Computed values

1. cubic Y2O3 (Ia-3), Ca on Y's site next to F on O's site, charge -1, spin 1/2, on the Y site with 6 O at a mean 2.28 Å, about C1 symmetry, nucleus: Y with 5 O at 2.22 to 2.33 Å and 1 F at 2.42 Å, 4.0 Å from the atom with the most spin: r2SCAN on HSE06 geometries (remark: hardly checked against measurements for such a metal; the orbital term is left out, and may be large; the isotropic part lacks core polarization) isotropic HFCC of ⁸⁹Y -31.5 MHz, anisotropic ⁸⁹Y hyperfine parameter b (A∥ = a + 2b) -3.76 MHz